Computed values

compound & space group & case & method & density of states within about 0.2 eV of the Fermi level [states/eV per atom] & spin polarisation near the Fermi level [%] & largest spin moment on one atom [μB] & energy relative to the unstrained cell [meV/atom] & shear stress [GPa] \\
\hline
rutile vanadium dioxide & P4$_2$/mnm, tetragonal & strained +1.2% in shear between [110] and [001] & DFT (PBEsol) & 0.504 & 82.87 & 1.015 & 0.586 & 1.611 \\